{"compound": "Bi2O2BrCl", "space_group": "Imma", "method": "SevenNet-l3i5+D3(BJ) (machine-learned potential)", "energy of mixing from BiOBr and BiOCl in the P4/nmm structure [meV/atom]": 3.973}